First-principles data

With HSE06, we obtain for orthorhombic Ta3NaO8 (Ibam) a calculated minimum direct energy gap of 4.44 eV, a calculated band gap in the presence of spin-orbit coupling of 4.26 eV and a calculated Eg^dir (with SOC) of 4.43 eV.
With r2SCAN, we obtain for monoclinic SnAuF (C2) a volume per atom of 20 Å³/atom.
Calculations on tetragonal Zn2La3Ca (P4/mmm) with r2SCAN yield a net magnetization of 0.016 T and a DOS spin polarization at EF of -8 %.
With r2SCAN, we obtain for monoclinic AlMnV4 (C2/m) a product of resistivity and electron mean free path along the least favourable axis of 28.3 ×10⁻¹⁶ Ω m².
Calculations on monoclinic InFeLa2O6 (P21/c) with r2SCAN+U yield a largest magnetic moment from the spin density integrated over an atomic sphere of 4.01 Bohr magnetons and an energy of the lowest competing magnetic order relative to the lowest altermagnetic order of -1.1 meV per magnetic atom.
Calculations on monoclinic CrZnKTe3 (P21/m) with r2SCAN+rVV10 shifted to the HSE06 gap yield a calculated absorption onset relative to the band gap of 0.28 eV, a direct absorption edge (α = 10 μm⁻¹) of 1.66 eV, an α at 589 nm (direct transitions only) of 20 per μm and an ideal solar cell efficiency η (thickness L = 0.5 μm, direct absorption) of 20.8 %.
With r2SCAN+U, we obtain for triclinic TiMn6O12 (P-1) a distance to the convex hull of 85 meV per atom and a theoretical density of 4.93 g/cc.
Calculations on PbZnInBr5 (C2/c) with r2SCAN+rVV10 yield a lead 6s occupation number per atom of 2.0, an occupied Pb 6s band centre relative to the VBM of -6.67 eV, a lead 6p occupation number per atom of 1.4, a zinc 3d occupation number per atom of 10, an occupied Zn 3d band centre relative to the VBM of -6.13 eV and an indium 5s occupation number per atom of 2.0.
With r2SCAN+rVV10, we obtain for hexagonal BiAuCa (P63mc) a bulk elastic modulus of 60 GPa.
With r2SCAN, we obtain for ZnPtO3 (R-3) an Eg (r2SCAN, no SOC) of 2.03 eV.
With r2SCAN shifted to the HSE06 gap, we obtain for rhombohedral BaHf4P6O24 (R-3) a n(0) of 1.65, an ε_inf of 2.72, a real part of the complex refractive index at 589 nm of 1.67, a birefringence in the long-wavelength limit of 0.020, a Δn(589 nm) of 0.021 and a νd of 59.
With r2SCAN, we obtain for YAu2Sn2 (P21/m) an Y 4d partial density of states at the Fermi level per eV per Y atom of 0.39, an Au 5d partial density of states at the Fermi level per eV per Au atom of 0.059, a Sn 5s partial density of states at the Fermi level per eV per Sn atom of 0.043 and a Sn 5p partial density of states at the Fermi level per eV per Sn atom of 0.32.
Calculations on Ba2Hf3O8 (C2/m) with HSE06 yield a calculated energy gap of 5.7 eV.
Calculations on hexagonal InAuCa (P-6m2) with r2SCAN yield an average QTAIM atomic volume of Ca of 14.3 Å³, an average QTAIM atomic volume of Au of 31.3 Å³ and an average QTAIM atomic volume of In of 27.1 Å³.
Calculations on monoclinic K2Ru(SO4)2·6H2O (P21/c) with r2SCAN yield a Vzz at the K nucleus of 0.73 ×10²¹ V/m², an asymmetry parameter of the electric field gradient at K of 0.43, a magnitude of the K quadrupole coupling constant of 1.06 MHz, a K NQR frequency ν_NQR (highest line) of 0.548 MHz, a Vzz at the Ru nucleus of -3.33 ×10²¹ V/m² and an asymmetry parameter of the electric field gradient at Ru of 0.44.
With r2SCAN, we obtain for Rh8SnGe2 (Immm) a real relative permittivity (n² − k²) at 633 nm of -11 and an Im(ε) at 633 nm of 30.